Crystal, Space group, Theory, Unscreened plasma frequency [eV], rms band velocity at the Fermi level [×10⁵ m/s], ρ0 × λ [×10⁻¹⁶ Ω m²], Minimum plasma frequency [eV], Maximum plasma frequency [eV], Product of resistivity and electron mean free path along the most favourable axis [×10⁻¹⁶ Ω m²]
Hf₄Mo₂C₃As₃, C2/c, r²SCAN, 2.52, 3.66, 29.9, 2.32, 2.67, 26.8